We ran r2SCAN+rVV10 with PBEsol's Born charges and ε∞ on rutile TiO2 with 1 Hf for Ti in 8 formula units ((110) film at +2% biaxial strain, space group C2/m, the ideal rutile cell's axes a ≤ b, single domain at 0 K and fixed strain) (remark: this method missed its lab check; functionals disagree on whether it's polar; for one orientation of the dopants; its symmetry isn't settled; undoped rutile TiO2 comes out much too soft) and found that its secant permittivity along the film normal between ±1 MV/cm is 98.3, its electric-field-induced polarisation normal to the film plane at 1 MV/cm is 8.61 μC/cm² and its energy density ∫E dP on charging to 1 MV/cm along the surface normal is 4.10 J/cm³.
When the etch step (*Si)2(*SiF)SiF + ClF(g) → (*Si)(*SiF)SiF2 + *SiCl (ClF breaking the Si-Si back bond) on (100) silicon with a 2×1 dimer reconstruction and every dimer atom singly F-terminated (A_cell = 1.18 nm²) is calculated with HSE06-D3(BJ)//r2SCAN+rVV10 with a ωB97M-V cluster correction (remark: not checked against measurements), the adsorption energy E_ads before reaction (negative = exothermic) is -0.25 eV and the energy of the product state with respect to the non-interacting reactants is -3.98 eV.
We ran r2SCAN+rVV10 on an isolated Ne atom on free-standing pristine single-layer 1H-WSe2 and found that its change in zero-point energy on going from the free gas to the transition state for passing through is 0.053 eV.
When missing O atom near the interface of amorphous SiO2 with amorphous InGaZnO4, atomistic model 2 (site in the amorphous SiO2 film, 1.7 Å off interface 1, CN = 2 (Si)) is calculated with HSE06 (remark: one site in one model), the total spin magnetisation in charge state +2 is 0.00 μB and the d(Si–Si), shortest across the vacancy in the +2 charge state is 4.53 Å.
We ran r2SCAN with a full core hole on an O atom (neighbours Ga at 1.82 Å (which has 4 O), Ga at 1.87 Å (5 O), In at 2.17 Å (6 O)) in a-InGaZnO4 obtained at a quenching rate of 270 K ps⁻¹ (quenched structure 2 without defects, reorganized into a lower-energy form, spectrum broadened by 1 eV, energy scale aligned using the measured ZnO peak) (remark: not checked against measurements; a learned potential made the glass) and found that its O K-edge XANES peak height (absolute cross section, peak 1 of 2) is 1.23 Mb and its X-ray absorption cross-section σ at the 2nd of 2 O K-edge peaks is 0.42 Mb.
We ran r2SCAN+rVV10 on a C atom (in C10H26HfN3; bonded to 3 H and C; one of 5 alike) of the adsorbed product of the step O-Hf(NEt2)3* → O-Hf(NHEt)(NEt2)2* + CH2=CH2 (earlier: Hf(NEt2)4 binds at O-H and loses NEt2 as HNEt2) on SiO2(101) (α-cristobalite, single SiOH: 4.9 nm⁻²) (coverage = 0.61/nm2) (remark: the product may have lower forms) and found that its interatomic distance between bonded C and H atoms is 1.09 Å, its interatomic distance between bonded C atoms is 1.52 Å and its z − z(top heavy atom of the adsorbate-free surface) is 1.6 Å.
When In on Zr's site in ZrSiO4 [I41/amd] is calculated with r2SCAN with HSE06 band edges (remark: a further charge may be stable; this method missed its lab check), the highest stable charge state is 0.00 e and the lowest value of q among the stable charge states is -1 e.
We ran B3LYP-D4/C-PCM on the first-formed intermediate in the aqueous reaction of HF2⁻ with the Ga2O3 model cluster GaF2(H2O)-OGa(OH)2(H2O) that breaks the gallium–oxygen bond (3 further explicit waters, etchant at 1 mol/L, a path on which the metal first binds the new group; at this point: with the bond whole and a new group other than water on the metal) and found that its Ga-O bond distance (bond to the leaving group) is 2.034 Å.
We ran RPBE on r2SCAN+rVV10 geometries on one Ni atom on substrate-free graphene with a V6 hole (one C6 ring removed) and one F attached to each of its 6 rim atoms (remark: not checked against measurements; a trap on the path costs more to leave) and found that its barrier to cross the sheet from its landing position is 1.29 eV.
We ran ωB97M-V/SMD//B3LYP-D4 with 12 explicit outer waters on aqueous [Co(C4H3O6)(H2O)3]⁻ (octahedral, quartet, ligand bound by 1 alcohol O, 1 alcohol OH and 1 carboxyl O, protonated at coordinated alcohol O; ligand, in any protonation state: L-tartrate) and found that its combined IAO charge of all outer-sphere H2O molecules is -0.32 e.
When a surface Mo atom (bonded to O and 10 Mo, and to O of the adsorbate; 1.1 Å below the adsorbate-free surface's top heavy atom; one of 2 alike) beside intact adsorbed hexafluoroacetylacetone (enol) on Mo(110) with one threefold-site O atom per two top-layer Mo atoms (2×1 periodicity) (coverage = 0.89/nm2) is calculated with RPBE ΔSCF on r2SCAN+rVV10 geometries (remark: its lab check passed, but had no case like this; at best metastable, as a reacted form is lower), the molybdenum 3d5/2 electron binding energy below the Fermi level after calibration against a single experimental peak is 228.10 eV and the Mo 3d5/2 binding energy shift relative to the substrate peak is 0.20 eV.
We ran r2SCAN on r2SCAN+rVV10 geometries on a surface O atom (bonded to 3 Hf, and to Zr of the adsorbate; 1.3 Å below the adsorbate-free surface's top heavy atom) beside reacted ZrCl4 (split into Cl3Zr (on Hf and O) and Cl (on Hf)) on hydroxylated monoclinic HfO2(-111), with 2.3 terminal OH and 2.3 bridging OH per nm² (coverage 0.76 per nm²) (remark: other products may be lower) and found that its Bader charge on O in the ground state is -1.36 e and its Bader charge of O with the core hole (hole charge included) is -0.84 e.
When the gas-phase reaction SeI2 → SeI + I is calculated with ωB97M(2)//PBE0-D3(BJ) (remark: spin-orbit coupling is treated only roughly), the BDE_298 is 147.0 kJ/mol.
We ran r2SCAN+rVV10 on polar orthorhombic HfO2 (space group 29) with a cation-site Ti fraction of 6.25% ((111) thin film, in-plane biaxial strain +1%, one Hf30Ti2O64 quasirandom supercell, homogeneous ferroelectric switching with the path passing through the tetragonal polymorph) (remark: not checked against measurements; the tetragonal structure is distorted) and found that its polarization switching barrier is 75.8 meV per formula unit, its energy of the polarization-reversed state with respect to the starting state, for a fixed dopant arrangement is 3.9 meV per formula unit, its spontaneous polarization Ps (half the switched charge along c) is 50.9 μC/cm² and its Ps (⊥ film plane) is 29.4 μC/cm².
We ran ωB97M-V//r2SCAN+rVV10 with a CCSD(T) cluster correction on the reaction BH2* → BH* + H* (decomposition of an adsorbed fragment; the group's H moves to a surface C atom that is bonded to its site) at two bonded surface atoms (Si-BH2 and bare C) on 4H-SiC (11-20) surface with the remaining sites H-covered (in-plane supercell area 1.07 nm²) (remark: r2SCAN+rVV10 missed its lab check on barriers; other bonds change too; the surface rearranged as it relaxed) and found that its activation energy from the start of the reaction path is 2.12 eV and its barrier for the reverse reaction is 1.25 eV.
When an isolated pair of neutral Na and Cs atoms (lowest electronic state found, relative to the separate atoms) is calculated with scalar-relativistic LDA (remark: not checked against measurements; the basis may hold a barely bound electron too tightly), the interaction potential at an internuclear distance of 0.35 Å is 3006.5 eV.
We ran HSE06 on O vacancy in amorphous In–Zn–O with a cation ratio In:Zn of 1:2 (averaged over 9 sites, each O site surrounded by 2 In + 2 Zn, Fermi level at the conduction band minimum, referenced to ½O2) (remark: a learned potential made the glass; not checked against measurements) and found that its formation energy at charge +2 is 2.51 eV.
When one H2O molecule in glassy Ga2O3 (solute at rest in its lowest-energy site in one amorphous cell, centred 2.24 Å from the nearest atom of the solute-free host, minimum solute–host separation r(H–O) = 1.68 Å) is calculated with r2SCAN+rVV10 (remark: a learned potential made the glass; for the intact gas, which may also react with the glass), the molecular Bader charge is -0.03 e, the length of the molecule's longest bond is 0.986 Å, the max. atomic displ. (host atoms) is 0.43 Å and the strain energy stored in the glass is 0.57 eV.
When a boron-on-tellurium substitution in 2H-MoTe2 is calculated with r2SCAN+rVV10, the number of unpaired electrons in the 0 charge state is 1, the number of unpaired electrons in the -1 charge state is 0.0 and the B site-projected magnetic moment inside the PAW augmentation sphere, defect charge 0 is 0.02 μB.
We ran scalar-relativistic Hartree-Fock on an isolated system of one neutral xenon atom and one neutral osmium atom (lowest-energy electronic solution found, vs. two non-interacting atoms) (remark: not checked against measurements) and found that its interaction potential at an internuclear distance of 0.4 Å is 8719.6 eV, its interaction potential at an internuclear distance of 0.45 Å is 6058.6 eV, its interaction potential at an internuclear distance of 0.5 Å is 4363.4 eV, its interaction potential at an internuclear distance of 0.6 Å is 2433.9 eV, its interaction potential at an internuclear distance of 0.7 Å is 1412.9 eV and its interaction potential at an internuclear distance of 0.8 Å is 844.6 eV.
We ran r2SCAN + harmonic transition-state theory on oxygen interstitial migration in cubic AlRu [Pm-3m] (remark: not checked against measurements) and found that its log₁₀ D (D in m²/s) at 100 °C is -29.9, its log₁₀ D (D in m²/s) at 400 °C is -19.3, its log₁₀ D (D in m²/s) at 800 °C is -14.4, its activation energy for diffusion from the Arrhenius slope at 400 °C is 1.75 eV and its log10 of the diffusion pre-exponential factor D0 (m²/s) at 400 °C is -6.2.
When an isolated system of one neutral krypton atom and one neutral mercury atom (lowest-energy state found, zero impact parameter, as a function of c.m. collision energy) is calculated with scalar-relativistic LDA (remark: not checked against measurements), the apsis of the collision at 1 eV is 2.462 Å, the apsis of the collision at 3 eV is 2.159 Å, the apsis of the collision at 10 eV is 1.815 Å, the apsis of the collision at 30 eV is 1.516 Å, the apsis of the collision at 100 eV is 1.210 Å and the apsis of the collision at 300 eV is 0.959 Å.
When InCl3 adsorbed on hydroxylated α-Al2O3(0001), with 15.3 bridging OH per nm² (coverage 0.73 per nm², intact) is calculated with ωB97M-V//r2SCAN+rVV10 (remark: not checked against measurements; counts from the monomer, though the vapour can be largely dimers), the E_slab+ads − E_slab − E_ads,free is -2.46 eV.
We ran HSE06 on r2SCAN geometries on a Zn atom (neighbours O at 1.95, 1.96 and 2.03 Å; H at 1.70 Å; nearest metal Zn at 2.68 Å; 1.7 Å from the defect) at interstitial H (charge -1; as H on metal; nearest metals Zn at 1.7 Å, In at 1.9 Å, Zn at 2.5 Å, In at 2.9 Å and Zn at 3.2 Å) in In-Ga-Zn oxide (amorphous, 1:1:4 metal atomic ratio) (remark: such values missed their lab check; a learned potential made the glass; usually not the lowest form at this charge) and found that its C_Q(⁶⁷Zn) is 36.7 MHz and its η (EFG) is 0.30.